Simulation summary

Within harmonic transition-state theory on rev-vdW-DF2, the reaction ZnBr* + H* → Zn* + HBr* on W(110) (remark: this method missed its lab check on barriers; a lower path, on which other bonds change too, may exist; no saddle, and the path may rise further) is found to have a log10 of the forward rate constant in s⁻¹ at 200 °C, per site at unit coverages of -7.8, a log10 of the forward rate constant in s⁻¹ at 300 °C, per site at unit coverages of -3.9, a log10 of the forward rate constant in s⁻¹ at 400 °C, per site at unit coverages of -1.2 and a log10 of the site-normalized backward rate constant in s⁻¹ at unit coverages, 300 °C of 12.5.
Within GGA-PBEsol, Rh solute substituting for Ta at the screw dislocation with Burgers vector 1/2⟨111⟩ in Ta [Im-3m, No. 229] (b = 1/2⟨111⟩, ξ ∥ ⟨111⟩, defect repeated periodically every 8.5 Å along the line) is found to have a nearest-neighbor distance of Rh in the bulk of 2.81 Å and a Löwdin atomic charge on Rh (bulk) of 0.25 e.
Si–O bond cleavage in SiF3-OGe(OH)3 (a cluster model of SiGe oxide) by aqueous HF2⁻ (plus 3 explicit H2O, etchant conc. 1 M, proceeding associatively) was studied in PBE0-D3(BJ)/SMD//B3LYP-D4 (remark: this method missed its lab check), where its Gibbs energy change ΔG for forming the prereaction complex from the separated reactants at 25 °C equals 4.2 kJ mol⁻¹, its Gibbs free energy of the first intermediate (adduct) relative to the separated reactants at 25 °C equals -31.4 kJ mol⁻¹, its Gibbs free energy change from the free reactants to the second transition state (formation of the Si–F bond and 4 hydrogen transfers) at 25 °C equals 1.5 kJ mol⁻¹, its ΔG of the second intermediate vs. separated reactants (adduct, 25 °C) equals -38.0 kJ mol⁻¹, its Gibbs free energy change from the isolated reactants to transition state 3 (silicon–oxygen bond scission) at 25 °C equals -21.0 kJ mol⁻¹ and its ΔG(separated reactants → product complex) at 25 °C equals -41.8 kJ mol⁻¹.
The reaction O-H* + B2H6 → O-BH2* + BH3* + H2 (with further changes of bonds) on methylated amorphous SiO2 (a model of SiOCH), with 2.8 Si-CH3 and 1.4 OH per nm² (1.45 nm² cell) was studied in ωB97M-V//r²SCAN+rVV10 with a CCSD(T) cluster correction (remark: not checked against measurements; one patch of a glass that a learned potential made; other bonds change too; the slab may have a lower form), where its adsorbed-product state energy with respect to the isolated reactants equals 0.05 eV, its net reaction energy with reactants and products at infinite separation equals 0.21 eV and its E_des of the gaseous product equals 0.16 eV.
the gas-phase reaction Mg(acac)2(AsH3) → Mg(acac)2 + AsH3 (acac: acetylacetonato) was studied in ωB97M-V//PBE0-D3(BJ) (remark: not checked against measurements; a ligand is only loosely held), where its BDE at 298 K equals 11.8 kJ mol⁻¹, its free energy change ΔG for the reaction at 298 K, 1 bar equals -21 kJ mol⁻¹, its free energy change ΔG for the reaction at 500 K, 1 bar equals -46 kJ mol⁻¹ and its free energy change ΔG for the reaction at 700 K, 1 bar equals -70 kJ mol⁻¹.
Within LC-ωPBE-D3(BJ)/SMD//B3LYP-D4, the aqueous reaction CH3C(O)OOH + H15FOSi10 (SMILES O[Si]1(F)[SiH]2[SiH2][SiH]3[SiH2][SiH]([SiH2]2)[SiH2][SiH]1[SiH2]3) → CH3COOH + H15FO2Si10 (SMILES O[Si]1(F)O[SiH]2[SiH2][SiH]3[SiH2][SiH]([SiH2]2)[SiH2][SiH]1[SiH2]3) (1 mol dm⁻³ in pure water, undissociated forms, no explicit solvent) (remark: checked against only a few measurements) is found to have a ΔG of reaction (25 °C) of -510.2 kJ mol⁻¹.
Within r²SCAN, wurtzite AlN with In on 4.17% of the cation sites (stress-free, one quasi-random Al46In2N48 cell, single domain) (remark: the same calculation in r2SCAN+rVV10 missed its lab check) is found to have a d33 of 4.9 pm/V, a d31 of -2.0 pm/V, a d15 of -2.6 pm/V and an effective piezoelectric coefficient d33,f of a clamped film along c of 3.76 pm/V.
S segregant at the Al-terminated Mo(110)/α-Al2O3(0001) coincidence interface (lowest-energy site, one solute atom per 0.77 nm², 11:4 surface unit cell match, twist angle 7.1°, Al2O3 strain 2.4% and -3.9%) was studied in r²SCAN (remark: an idealized interface, with no sites tried inside the Al2O3), where its smallest S-Mo spacing around the S solute equals 2.32 Å, its smallest S-O spacing around the S solute equals 2.52 Å, its smallest S-Al spacing around the S solute equals 2.64 Å, its Bader charge on the S solute atom equals -1.11 e and its sulfur solute atomic volume from Voronoi analysis equals 14.6 Å^3.